Computed values

interfacial O at coincident Mo(001)/TiN(001), most stable solute position, Γ = 1/0.79 atoms/nm², 8:9 interface supercell, twisted by 45°, TiN lattice strained -0.7% and -0.7% by r²SCAN (remark: an idealized interface, with no sites tried inside the TiN) => solute-to-nearest-Ti distance for the O solute 1.94 angstrom, solute-to-nearest-Mo distance for the O solute 2.12 angstrom, solute-to-nearest-N distance for the O solute 2.67 angstrom, Bader charge of the O solute -1.24 e, V_Vor(O solute) 13.1 Å^3